Calculated properties

[SevenNet-l3i5 (machine-learned potential)] Ag2Ga2SSe3 (C2): formation energy = -0.47 eV/atom
[rev-vdW-DF2] ordered Sn0.1875Si0.3125Ge0.5 (R3m): formation energy = 0.11 eV/atom